Simulation summary

Crystal	Symmetry	Case	Functional	Remark	Result
gaseous MeSO3H	-	name: methanesulfonic acid	binary-encounter-Bethe (BEB) theory on G0W0 levels//ωB97X-D3(BJ)	not checked against measurements	electron-impact TICS at 12 eV 0.00261 Å²; electron-impact TICS at 15 eV 0.586 Å²; electron-impact TICS at 20 eV 2.41 Å²; electron-impact TICS at 30 eV 5.73 Å²; electron-impact TICS at 50 eV 9.03 Å²; electron-impact TICS at 70 eV 10.1 Å²
theta-Al2O3	C2/m	H_i–Hf_Al, charge -1, spin 1/2, on the Al site with 6 O at a mean 1.93 Å, about Cs symmetry, nucleus: Al with 6 O at 1.86 to 2.06 Å, 3.13 Å from the atom with the most spin, mean of 2 alike	DFT-HSE06	-	²⁷Al quadrupolar coupling constant 5.14 MHz; asymmetry parameter of the electric-field-gradient (EFG) tensor 0.40; Voronoi atomic spin population ρ 0.004 electrons; spin-up minus spin-down s occupation in the atom's PAW sphere 0.002 electrons; p contribution to the site's PAW-sphere spin magnetisation 0.001 electrons
amorphous HfO2 with a surface OH density of 6.7 nm⁻²	-	band of the torsion of OH bonded to Hf (one mode per cell) at the reacting site before the step O-H* + MoO2Cl2 → O-MoO2Cl* + HCl, simulation cell of 1.2 nm²	DFT-PBEsol	such values missed their lab check in r2SCAN+rVV10; one small patch, and a learned potential made the glass	ω_harm 706 cm-1
bare cubic TaN(100), distorted	-	surface Ta atom (bonded to 5 N, and to N of the adsorbate; 0.3 Å below the adsorbate-free surface's top heavy atom; Ta-N 2.08 to 2.45 Å, Ta-adsorbate N 1.93 Å) beside reacted W(NtBu)2(NMe2)2 (split into C10H24N3W (on N and Ta) and C2H6N (on Ta)), coverage 0.65 per nm²	RPBE ΔSCF on r²SCAN+rVV10 geometries	its lab check passed, but had no case like this; the thin slab distorts; the surface is metastable, as it has a lower form; the slab is probably too thin, so it may be 0.4 eV off; its calibration, in a metal, may not carry over; other products may be lower	EB(Ta 4f7/2) (EF = 0, calibrated to one experimental line) 24.40 eV
rutile TiO2 with 1 Dy for Ti and 1 Ta for Ti in 16 formula units	-	lowest arrangement found, stress-free, space group Cm, the ideal rutile cell's axes a ≤ b	r²SCAN+rVV10	this method missed its lab check; the rutile cell can't hold a distortion that may lower it; functionals disagree on how polar it is; the cell is polar, so this may be a frozen ferroelectric's response; undoped rutile TiO2 comes out much too soft	soft phonon frequency for polarization along a 28 cm-1; frequency of the b-polarised soft phonon 28 cm-1; soft-mode frequency along the c axis 63 cm-1; a-axis soft-mode contribution normalized to the a-axis ionic dielectric constant 0.42; soft-mode dielectric strength normalised to the sum over all polar phonons (E ∥ b) 0.42; relative weight of the soft mode in the phonon part of the permittivity (E ∥ c) 0.12
clean Ir(111)	-	band of the symmetric C-H stretch of CH3 bonded to N (5 modes per cell) at the reacting site after the step Ti(NMe2)4 → Ti(NMe2)3* + NMe2*, simulation cell of 1.0 nm²	DFT-PBEsol	the product may have lower forms	average length of the bonds undergoing the stretching vibration 1.113 Å
Si-I	-	Rh_i defect, charge +1, spin 1, about Td symmetry, nucleus: Si with 4 Si at 2.33 to 2.40 Å and 1 Rh at 2.48 Å, 2.48 Å from the atom with the most spin, mean of 4 alike	r²SCAN on HSE06 geometries	-	Voronoi atomic spin population ρ 0.110 electrons
amorphous In-Ga-Zn oxide (In:Ga:Zn = 4:1:1)	-	O atom (bonded to 2 In, 1 Ga and 1 Zn; 2.73 Å from the defect) at interstitial H (charge +1; as a hydroxyl; nearest metals Zn at 2.3 Å, Ga at 2.5 Å, In at 2.6 Å, In at 3.4 Å and In at 3.4 Å)	DFT-r2SCAN	such values missed their lab check; a learned potential made the glass; includes a lasting rearrangement of the glass	C_Q(¹⁷O) -1.08 MHz; EFG tensor asymmetry 0.63
hafnon (HfSiO4)	-	H_i–La_Hf, charge +1, spin 1/2, about C1 symmetry, nucleus: O with 1 Si at 1.66 Å and 2 Hf at 2.19 to 2.30 Å, 2.24 Å from the atom with the most spin	DFT-HSE06	the defect's images may have set the spin's place	principal component of A(¹⁷O) with the smallest absolute value 2.96 MHz; intermediate-magnitude principal value of the ¹⁷O hyperfine tensor 4.42 MHz; oxygen-17 hyperfine interaction tensor eigenvalue farthest from zero -174 MHz; core-polarization contribution to the ¹⁷O isotropic hyperfine coupling constant 50.0 MHz
wurtzite GaN	P63mc	Ca on Ga's site next to interstitial Ga, charge +2, atom: N with 3 Ga at 1.87 to 1.96 Å and 1 Ca at 2.09 Å, 2.1 Å from the defect	r²SCAN ΔSCF	such values missed their lab check	N 1s core-level shift relative to the perfect crystal -0.20 eV; initial-state component of the nitrogen 1s XPS chemical shift, referenced to the defect-free host -0.19 eV; core-hole screening component of the nitrogen 1s XPS chemical shift vs. the defect-free crystal -0.01 eV
B3 AlAs	-	B_As defect, q = -2	r²SCAN + T-matrix	not checked against measurements; the defect's scattering is probably a little low; a charged defect's resonance can depend on the cell's size	lowest resonance frequency in phonon scattering from the phase shifts, including broad resonances 4.5 THz
4H-SiC	-	N_C–N_C, most stable geometry for each charge state	DFT-HSE06	the pair may not be bound; a charge isn't stable at this strain; not checked against measurements	(+2/+1) charge transition level above the VBM at +1.5% hydrostatic volume change 2.782 eV; thermodynamic transition level ε(+2/+1) relative to the valence band maximum under +2% biaxial strain in the (001) plane 2.597 eV; (+2/+1) charge transition level above the VBM at +1% strain under uniaxial stress along [100], most favorable defect orientation 2.708 eV
gaseous Cr(CO)4(PF3)	-	name: tetracarbonyl(trifluorophosphine)chromium	r²SCAN-D4//ωB97X-D3(BJ)	not checked against measurements	VIE 8.57 eV; VEA 2.17 eV; EA_ad 2.57 eV; anion vertical detachment energy 2.85 eV
gas-phase ligand-exchange reaction Co(CH2CHCH2)(CO)3 + BCl3 → CoCl(CO)3 + BCl2CH2CHCH2	-	-	CCSD(T)//ωB97X-D3(BJ)	not checked against measurements; a large T1 diagnostic	H(products) − H(reactants) at 298 K 59.4 kJ/mol
adsorbate-free β-Si3N4(0001)	-	surface Si atom (bonded to 3 N and H; 0.4 Å below the adsorbate-free surface's top heavy atom; one of 3 alike) beside intact adsorbed trisilylamine, adsorbed at a surface density of 0.67 × 10¹⁴ per cm²	HSE06 ΔSCF on r²SCAN+rVV10 geometries	its lab check passed, but had no case like this; the surface is metastable, as it has a lower form; at best metastable, as a reacted form is lower	Si 2p3/2 BE (vs. E_vac of the adsorbate-free surface, one-point calibration to experiment) 107.08 eV; XPS chemical shift of Si 2p3/2 from the substrate component 0.27 eV
reaction Cu(acac)2(g) + 2/3 NH3(g) → Cu(s) + 2 CH3CCH(g) + 2 CH2CO(g) + 1/3 N2(g) + 2 H2O(g)	-	acac: acetylacetonate	ωB97M(2) with measured sublimation enthalpies	the same calculation in ωB97M-V missed its lab check	ΔH_298K for the reaction 5.31 eV
ScF3(100) (5-fold-coordinated site)	-	ligand transfer F* + Si(CH3)3(NMe2) → NMe2* + SiF(CH3)3, which hands NMe2 to a top Sc atom (originally bonded to 5 F), cell area 1.62 nm²	r²SCAN+rVV10	-	change in zero-point energy from the adsorbed state to the transition state -0.03 eV; zero-point correction to the apparent activation barrier, measured from the separated reactants -0.02 eV; zero-point energy change upon adsorption prior to reaction 0 eV
OH-containing amorphous SiO2 (OH/Si molar ratio 1/6, cell composition Si36O75H6)	-	reaction Si-OH + H2S → Si-SH + H2O of one molecule with one Si-OH bond, attack at Si with 4 O nearest neighbors, breaking a typical 1.61 Å bond to O, which has 1 H and 1 Si as neighbors and a bond angle of 120°	PBE0-D3(BJ) on r²SCAN+rVV10 geometries	the same calculation in r2SCAN+rVV10 missed its lab check on reaction energies; the glass is a bond-switching model	overall reaction energy from the separated molecule and glass to the reacted glass and gaseous by-product (negative if exothermic) 0.53 eV
aqueous cleavage of the Ge-Si bond of Ge(OH)2-Si on an edge of a ten-atom cage cut from silicon and capped with H, as on a (100) face, with Si elsewhere (a cluster model of SiGe) by HF	-	associative attack at 1 molar etchant, with 3 more water molecules included explicitly	ωB97M-V/C-PCM//B3LYP-D4	this method missed its lab check; the change with temperature is unreliable; ωB97M-V's barriers for Ge and SiGe are far above those from measured etch rates	log10 of the pseudo-first-order Eyring rate constant per bond in s⁻¹ at 80 °C and 1 mol/L etchant -8.6
CaO	Fm-3m	in shear on (001) along [110], other stresses relaxed	RPBE	not checked against measurements	engineering shear strain γ at the ideal shear strength 24.5 %
BAs	F-43m	under uniaxial tension along [211], all other stress components relaxed	DFT-r2SCAN	-	true stress at 15% tensile strain 29.7 GPa; true stress at 16.2% tensile strain 29.8 GPa; true stress at 17.5% tensile strain 29.7 GPa; true stress at 18.1% tensile strain 28.9 GPa; true stress at 18.8% tensile strain 27.9 GPa; true stress at 20% tensile strain 24.4 GPa
the gas-phase abstraction Sc(Me-amd)Cp2 + OH → Sc(CH3NC(CH3)NCH2)Cp2 + H2O	-	Me-amd: N,N'-dimethylacetamidinate	ωB97X-D3(BJ)	-	change in entropy from reactants to products at 298 K and 1 bar -2.5 J/(mol K); reaction zero-point energy change ΔE_ZPE -1.3 kJ/mol
low-density amorphous InGaZnO4 (5.53 g/cm³)	-	Zn atom (neighbours O at 1.94 and 2.02 Å; H at 1.58 Å; nearest metal Ga at 2.72 Å; 1.58 Å from the defect) at an O vacancy with one H 2.3 Å away (charge 0; as H on metal; the missing O was bonded to 1 Ga and 2 Zn; the metals nearest to the vacant site are Ga at 1.6 Å, Zn at 2.0 Å, Zn at 2.7 Å, Ga at 3.0 Å and Ga at 3.7 Å)	LAK on r²SCAN geometries	a learned potential made the glass; the structure isn't a minimum in HSE06; it may ionize in a larger cell; this form is never the stable one in HSE06	s-like net spin within the atom's PAW radius -0.006 electrons; p spin population ρp inside the atom's PAW sphere 0.039 electrons; local d spin magnetization in the PAW sphere 0.026 electrons
β-Ga2O3	-	Zr_Ga–Ca_Ga, charge 0, on the Ga site with 6 O at 1.94 to 2.07 Å, atom: O with 2 Ga at 1.85 to 2.01 Å, 1 Zr at 2.11 Å and 1 Ca at 2.35 Å, 2.1 Å from the defect	r²SCAN ΔSCF	such values missed their lab check	oxygen 1s core-electron binding energy minus its value at the same site in the defect-free lattice -0.14 eV; O 1s binding energy minus its site-averaged value in the defect-free lattice -0.04 eV; initial-state component of the oxygen 1s XPS chemical shift, referenced to the same crystallographic site in the defect-free host -0.25 eV; final-state contribution to the O 1s core-level shift relative to the same site in the perfect crystal 0.11 eV
reaction cyclo[C(CC)CHCHCHCH]* → CHCHCHCHCCC* on Mo(110) precovered with 10.7 O per nm²	-	A = 1.12 nm²	harmonic transition-state theory on optB88-vdW//rev-vdW-DF2	the same calculation in rev-vdW-DF2 missed its lab check on clean surfaces' barriers; the layer rearranges into a higher form than its reference, and a lower one may exist; the layer has a lower arrangement that the search missed; the barrier may be far too high, as the path may not begin at the reactant's lowest pose	log₁₀ of the forward rate constant kf (s⁻¹) at 200 °C -1.5; log₁₀ of the forward rate constant kf (s⁻¹) at 300 °C 1.1; log₁₀ of the forward rate constant kf (s⁻¹) at 400 °C 2.9; log10(k_rev/s⁻¹) at 300 °C 5.3
C	Fd-3m	In on C's site, charge +1, spin 1, about C3v symmetry, nucleus: C with 4 C at 1.52 to 1.54 Å, 3.67 Å from the atom with the most spin, mean of 6 alike	DFT-HSE06	-	isotropic ¹³C hyperfine coupling constant 2.74 MHz; ¹³C anisotropic hyperfine parameter b (A∥ = a + 2b) 0.97 MHz; Voronoi atomic spin population ρ 0.012 electrons; spin-up minus spin-down s occupation in the atom's PAW sphere 0.001 electrons; p contribution to the site's PAW-sphere spin magnetisation 0.008 electrons
hexagonal La2O3	P-3m1	v_O–Zr_La, charge +2, spin 1/2, on the O site with 4 La at a mean 2.39 Å, about C3v symmetry, nucleus: O with 6 La at 2.63 to 2.80 Å, 2.63 Å from the atom with the most spin, mean of 3 alike	r²SCAN on HSE06 geometries	in a test radical the isotropic part was over 25% off the all-electron value	¹⁷O hyperfine coupling (Axx + Ayy + Azz)/3 -4.27 MHz; anisotropic ¹⁷O hyperfine coupling constant b (A∥ = a + 2b) -1.62 MHz
hydroxylated rutile-SnO2(110) carrying 4.7 terminal OH nm⁻² and 4.7 bridging OH nm⁻²	-	reaction O-H* + Sn(iPr)(NMe2)3 → O-Sn(iPr)(NMe2)2* + HNMe2 (first ligand exchange), surface supercell of 1.29 nm²	RPBE//r²SCAN+rVV10	not checked against measurements; other bonds change too; sensitive to the slab's thickness	reaction energy with both reactants and products at infinite separation 0.00 eV; reaction energy from separated reactants to adsorbed products, before desorption 0.30 eV; ΔE_des of the gaseous product -0.30 eV
amorphous InGaZnO_x (In/Ga/Zn molar ratio 1/2/1)	-	In atom (bonded to 5 O at 2.05 to 2.28 Å), quenched structure 7, no defects	LAK on r²SCAN geometries	such values missed their lab check, which had only other elements; a learned potential made the glass	QCC C_Q for In-115 -83 MHz
amorphous Ga-Zn oxide (Ga:Zn = 2:1)	-	Ga atom (bonded to 4 O; 4.00 Å from the defect) at interstitial H (charge +1; as a hydroxyl; nearest metals Ga at 2.3 Å, Zn at 2.6 Å, Zn at 2.6 Å, Ga at 3.0 Å and Zn at 3.3 Å)	DFT-r2SCAN	not checked against measurements; a learned potential made the glass; without the cell's charged background, about 0.2 eV higher per unit of positive charge; with the core hole its sign may differ	initial-state Ga 1s binding energy relative to the average for gallium in the defect-free film -0.40 eV; Ga 1s binding energy shift without final-state effects, relative to the same atom in the absence of the defect -0.05 eV
F-43m BP with [Sn_B] = 2.7×10²¹ cm⁻³ (6.25% of B sites)	-	periodically repeated neutral dopants, lattice constants fixed at the undoped r2SCAN values, no SOC	LAK on r²SCAN geometries	the same calculation in HSE06 missed its lab check	electron optical mass (pristine host, rigid-band model, same carrier concentration) 0.452 m_e; unscreened plasma energy Ep for an equal density of conduction electrons in the frozen band structure of the undoped crystal 2.86 eV
the aqueous cleavage of the Ge-Ge bond of Ge(OGeH3)(GeH3)2-GeH3 (a cluster model of germanium under its native oxide) by HF2⁻	-	3 further explicit waters, etchant at 1 mol/L, direct path with no adduct	PBE0-D3(BJ)/SMD//B3LYP-D4	this method missed its lab check; the change with temperature is unreliable; ωB97M-V's barriers for Ge and SiGe are far above those from measured etch rates	log10 of the pseudo-first-order Eyring rate constant per bond in s⁻¹ at 80 °C and 1 mol/L etchant -7.6